Compound; Symmetry; Case; Functional; Remark; Result
ScSi; Cmcm; 0.2 at.% excess Sc; r2SCAN + dilute-defect thermodynamics; this method missed its lab check on diffusion in compounds; "effective activation energy at 300 °C of diffusion by the Sc vacancy, formation plus migration (along a) 6.03 eV; effective activation energy at 300 °C of diffusion by the Sc antisite-vacancy pair, formation plus migration (along a) 3.31 eV; effective activation energy at 300 °C of diffusion by the Sc interstitial, formation plus migration (along a) 4.91 eV; effective activation energy at 300 °C of diffusion by the Si interstitial, formation plus migration (along a) 6.49 eV"
[RuF(H2O)5]⁺(aq); -; octahedral, singlet; ωB97M-V/SMD//B3LYP-D4 with no outer waters; -; "HOMO energy -7.828 eV; LUMO energy (may be a diffuse state) 0.447 eV; continuum solvation energy -354.7 kJ/mol; dipole moment (about the center of mass) 7.38 D"
alpha-quartz SiO2; -; F in an interstitial position (F_i), charge -1; DFT (r2SCAN); -; "Bader charge of Si (one atom 3.6 Å from the defect's centre) 3.23 e; Bader charge of Si (one atom 4.7 Å from the defect's centre) 3.22 e"
Pt/Cu(100) (single adatom, 1.5% biaxial tensile strain); -; -; r2SCAN+rVV10; -; "distance to the nearest Cu atom (at its lowest site) 2.44 Å; height above the clean surface's outermost atom (at its lowest site) 1.59 Å; Bader charge (at its lowest site) -0.57 e; magnitude of its Hirshfeld spin moment (at its lowest site) 0.00 μB"
zinc-blende ZnSe; F-43m; interstitial C; hybrid DFT (HSE06); "a lower state may be missing; this method missed its lab check on levels"; "zero phonon line (electron capture at charge +1) 1.44 eV; relaxation energy (electron capture at charge +1) 0.51 eV; mean phonon energy (electron capture at charge +1) 40 meV; lower bound on the Huang Rhys factor (electron capture at charge +1) 12.7; classical barrier to nonradiative capture (electron capture at charge +1) 0.42 eV; emission peak if radiative (electron capture at charge +1) 0.93 eV"
CaF2; Fm-3m; Ti substituting for Ca (Ti_Ca); hybrid DFT (HSE06); "less sure for a partly filled d or f shell; the host's gap may be too narrow; this method missed its lab check"; "transition level above valence band (+2/+1) 3.78 eV; transition level below conduction band (+2/+1) 5.66 eV; transition level above valence band (+1/0) 5.95 eV; transition level below conduction band (+1/0) 3.49 eV"
Cu_2 on bare Si(100)-p(2×2) featuring buckled surface dimers, no passivation; -; unreacted with the surface; rev-vdW-DF2; "the same calculation in r2SCAN+rVV10 missed its lab check; may include a change of the surface itself; an atom lies within the surface"; energy of the heaped or upright form less the flat-lying form 0.38 eV
low-density amorphous InGaZnO4 (5.53 g/cm³); -; O atom (bonded to 2 In and 1 Zn at 1.89 to 2.11 Å), defect-free, quenched sample 8; HSE06 on r2SCAN geometries; "such values missed their lab check; a learned potential made the glass"; quadrupole coupling C_Q of ¹⁷O 4.34 MHz